| Formula | Space group | Functional | Volume [Å³ per atom] |
|---|---|---|---|
| Sn5Ge11 | P3m1 | GFN1-xTB (tight binding) | 26.7 |